Computed values

Formula, Symmetry, Functional, Largest phonon DOS gap [cm^-1]
ZnScInF6, P312, DFT-r2SCAN, 11
Ti₃C₂N, No. 71, DFT-r2SCAN, 10
CuZnW2O8, P1, DFT-r2SCAN, 10